formula & space group & case & functional & remark & result \\
\hline
Ti3ScP2 & I4mm & - & GGA-PBEsol & - & mean atomic volume 15.1 Å³ per atom \\
platinum dialuminide & - & thin (311)-oriented layer, ~7 Å thick, outermost Al replaced by Ni & GGA-PBEsol & - & vacuum work function 4.30 eV \\
SnTiS3Se & Imm2 & - & GGA-PBEsol & - & E_f -0.80 eV per atom \\
TlRbS & C2/m & neutral v_Tl center, supercell of 36 atoms & GGA-PBEsol & doubtful: it relaxed to a cell whose proportions differ from the given one's by over 8% & total spin magnetic moment of the cell 0.921 μB; highest spin moment of any atom 0.100 μB \\
ZrMoN2 & Pnma & C substituting for N (next to 3 Mo and 3 Zr), 1 in 16 & HSEsol & - & density of states within about 0.4 eV of the Fermi energy 0.202 states/eV per atom \\
CdBeSe2(1 0 0) surface & Pna21 & 6.7-Å-thick slab & HISS & - & calculated minimum direct band gap 3.398 eV \\
SnIn2La & P4/mmm & Ba_La center, 1/8 substitution & r²SCAN & - & density of states within about 0.4 eV of the Fermi energy 0.486 states/eV per atom \\
Ga3Ti5 & I4/mcm & - & HISS & - & calculated energy band gap 0.00 eV \\
WIr2Rh & Amm2 & - & vdW-DF-C09 & - & density of states within about 0.4 eV of the Fermi energy 0.625 states/eV per atom \\
Al2AgLiS4 & I-4 & Sb_S center, 1/16 substitution & HSE & - & substitutional energy 3.32 eV \\
MnWTa2 & Fm-3m & Cr_W center, 25% Cr substitution & GGA-PBEsol & - & density of states within about 0.4 eV of the Fermi energy 0.681 states/eV per atom \\
VTiN2 & P4/mmm & - & r²SCAN & - & theoretical density 5.791 g cm⁻³; average nearest-neighbor distance ⟨dNN⟩ 2.085 angstrom; mean Ti–neighbor distance (6 nearest neighbors) 2.087 angstrom; mean V–neighbor distance (6 nearest neighbors) 2.087 angstrom \\